HSE run on AlN, Ca_Al–Mg_Al center, charge +1, spin 3/2, about Cs symmetry, nucleus: Ca with 5 N at 2.20 to 2.75 Å, part of the defect, 2.2 Å from the atom with the most spin (remark: a state with opposed spins is lower; the ground state is unsure; the isotropic part lacks core polarization) finished: principal ⁴³Ca hyperfine coupling smallest in magnitude = -22.8 MHz, Ca-43 hyperfine principal value with the intermediate modulus = -29.8 MHz, largest principal ⁴³Ca hyperfine interaction constant by absolute value = -31.1 MHz